Calculated properties

Hf2CdN [P63/mmc] by r2SCAN meta-GGA -> volume per atom 16.8 Å^3/atom
RbSn2F5 [Cm] by r2SCAN+rVV10 -> magnetization M 0.00 μ_B/atom